First-principles data

Within r²SCAN+rVV10, neutral antisite Sn on the In sublattice (SnIn) (site 2 of 4) in tetragonal ordered In$_{4.5}$Ga$_{0.5}$Sn (space group No. 123) (24-atom cell) is found to have a DOS within ~0.4 eV of E$_F$ of 0.467 states/eV per atom.
Within LDA, Zn incorporated on the Sb sublattice (ZnSb) in rhombohedral Cs$_3$SbTe$_3$ (space group No. 160) (1 in 4) is found to have a net μ$_{spin}$ per cell of 0.927 Bohr magnetons and a maximum local spin moment of 0.202 Bohr magnetons.
Within rev-vdW-DF2, a neutral vacancy on the In sublattice (VIn) in β-indium(II) selenide (32-atom cell, Se-rich) is found to have a ΔE$_f$ of 1.45 eV.
Pb incorporated on the Ge sublattice (PbGe) in orthorhombic LaIr$_2$GeP (space group No. 67) (1 in 6) was studied in HSE06, where its substitution energy E$_{sub}$ equals 1.99 eV.
Within r2SCAN, trigonal V$_2$Fe (space group No. 164) is found to have a formation energy per atom of -0.03 eV/atom.
Within r2SCAN, Nb substituting for Mo (next to 12 Al) in WMo3Cu2Al10 (space group Cmmm) (1 in 6) is found to have a lattice constant a of 7.522 Å, a b of 16.54 Å, a lattice parameter c of 3.759 Å, an average distance from the dopant site to its 12 nearest neighbors of 2.803 Å and a change in average atomic volume of 0.824 %.
Within PBEsol, Be incorporated on the Si sublattice (BeSi) in β-NaFeO2-type magnesium silicon nitride (1 in 8) is found to have a net μ$_{spin}$ per cell of 1.999 Bohr magnetons and a maximum local spin moment of 0.353 Bohr magnetons.
orthorhombic Sc$_2$BiSbO$_8$ (space group No. 71) was studied in MACE-MPA-0 (machine-learned potential), where its G$_{VRH}$ equals 78.83 GPa, its Young's modulus E in the Hill approximation equals 203.4 GPa, its highest Gamma-point phonon wavenumber of the calculated cell equals 673.1 cm-1, its mixing energy relative to ScBiO$_4$ and ScSbO$_4$ in the Cmmm structure equals -3.713 meV/atom, its Poisson's ratio (Voigt–Reuss–Hill average) equals 0.290 and its polycrystalline longitudinal elastic wave velocity v$_l$ equals 6.713 km/s.